Formula, Space group, System, Method, Remark, Result
3C-SiC, F-43m, "Cl on C's site, charge +2, 1 unpaired electron, no free-carrier scattering", HSE06 (partly with r2SCAN force constants) + T-matrix and Boltzmann transport, "the same calculation in r2SCAN missed its lab check on dopants that give free carriers; the defect's scattering is probably a little low; leaves out scattering by the defect's spin or reorientation; may not be converged in the phonon mesh; from a small supercell, whose images affect the defect strongly", defect concentration for a 10% reduction in lattice thermal conductivity at 300 K 3.7e+18 cm^-3; defect concentration for a 50% reduction in lattice thermal conductivity at 300 K 7.8e+19 cm^-3
ZnInGaO4, R3m, "B on In's site, ordered model, charge +3, 1 unpaired electron, B relaxed off the site, no free-carrier scattering, averaged over directions", r2SCAN + T-matrix and Boltzmann transport, "this method missed its lab check on dopants that give free carriers; the defect's scattering is probably a little low; leaves out scattering by the defect's spin or reorientation; the real, disordered material conducts heat much less well", defect concentration for a 10% reduction in lattice thermal conductivity at 300 K 1.2e+19 cm^-3; defect concentration for a 50% reduction in lattice thermal conductivity at 300 K 1.9e+20 cm^-3
β-Ga2O3, C2/m, "C on O's site, threefold (two tetrahedral Ga neighbors) O site, charge -1, 1 unpaired electron, no free-carrier scattering, averaged over directions", HSE06 (partly with r2SCAN force constants) + T-matrix and Boltzmann transport, the same calculation in r2SCAN missed its lab check on dopants that give free carriers; the defect's scattering is probably a little low; leaves out scattering by the defect's spin or reorientation, defect concentration for a 10% reduction in lattice thermal conductivity at 300 K 2e+20 cm^-3
ZB GaAs, -, "Ta_Ga, +1 charge state with 1 unpaired e⁻, excluding scattering by free carriers", HSE06 (partly with r2SCAN force constants) + T-matrix and Boltzmann transport, "the same calculation in r2SCAN missed its lab check on dopants that give free carriers; the defect's scattering is probably a little low; leaves out scattering by the defect's spin or reorientation; from a small supercell, whose images affect the defect strongly; rough, as its distortion may be an artifact of one k-point; the force constants are rough", defect concentration for a 10% reduction in lattice thermal conductivity at 300 K 4.9e+18 cm^-3; defect concentration for a 50% reduction in lattice thermal conductivity at 300 K 9.1e+19 cm^-3